Simulation summary

Compound  Symmetry  Functional  Result
Rh4Sn3As  Pm, no. 6  r2SCAN  mean Bader charge (Rh) -0.52 e; mean Bader charge (Sn) 0.68 e; mean Bader charge (As) 0.04 e
La2Pd3CuP4  P-4m2, no. 115  r2SCAN  reflectance (450 nm) 44 %; reflectance (550 nm) 43 %; reflectance (633 nm) 38 %; reflectance (650 nm) 37 %
YScZr2Sb2  I4mm, no. 107  r2SCAN  absorption of a small sphere in water (400 to 700 nm) 17 μm²/μm³; absorption of a small sphere in water (700 to 1350 nm) 7.5 μm²/μm³
Y2CuSn4  Amm2, no. 38  r2SCAN  nearest neighbours (Cu–Sn) 2.47 Å; nearest neighbours (Sn–Sn) 2.85 Å; nearest neighbours (Y–Sn) 3.17 Å
ZrP2S7  Fddd, no. 70  r²SCAN+rVV10  electron density of states mass 5.4 m_e; effective density of conduction states at 300 K 3.1e+20 per cm³; distance to the next conduction band 0.00 eV; hole mass 2.3 m_e; hole density of states mass 4.7 m_e; effective density of valence states at 300 K 2.6e+20 per cm³
V2Cr4Zn3C3  C2/c, no. 15  r2SCAN  nearest neighbours (Cr–C) 1.96 Å; nearest neighbours (V–C) 2.00 Å; nearest neighbours (Cr–Zn) 2.69 Å
Rb2Ni2USe4  P-1, no. 2  r²SCAN+rVV10  states at Fermi level with spin-orbit coupling 0.31 per eV per atom
CaAgAl3  I4mm, no. 107  r2SCAN  elastic constant (C11) 109 GPa; elastic constant (C12) 33.8 GPa; elastic constant (C13) 60.6 GPa; elastic constant (C33) 101 GPa; elastic constant (C44) 39.4 GPa; elastic constant (C66) 42.6 GPa